DFT results

compound, case, method, remark, Gibbs energy barrier at 25 °C (largest rise from the reactants or any minimum reached first) [kJ/mol], "log10 of the Eyring rate per bond in s⁻¹ (25 °C, 1 mol/L of etchant)"
the aqueous cleavage of the Si-As bond of SiH2(OH)-AsH2 (a cluster model of arsenic-doped silicon) by water (helped by NH3), "3 further explicit waters, etchant at 1 mol/L, associative path", ωB97M-V/C-PCM//B3LYP-D4, this method missed its lab check, 54.1, 3.3